DFT results

According to r2SCAN + T-matrix and Boltzmann transport, the In_C defect in 4H-SiC [P63mc] (4H, hexagonal carbon site, -1 charge state, defect density 1e20 cm⁻³, electron-phonon scattering neglected, relaxation time approximation at 300 K) (remark: this method missed its lab check on dopants that give free carriers; the defect's scattering is probably a little low) has a vibrational frequency below which modes carry 50% of the phonon heat flux of 2.6 THz and a phonon mean free path at 50% cumulative thermal conductivity of 700 nm.
According to r2SCAN + T-matrix and Boltzmann transport, the Si_Al defect in wurtzite AlN (BTE-RTA, T = 300 K, q = +1, n_def = 1e20 cm⁻³, carrier-phonon scattering not included) (remark: this method missed its lab check on dopants that give free carriers; the defect's scattering is probably a little low) has a vibrational frequency below which modes carry 50% of the phonon heat flux of 4.8 THz and a phonon mean free path at 50% cumulative thermal conductivity of 330 nm.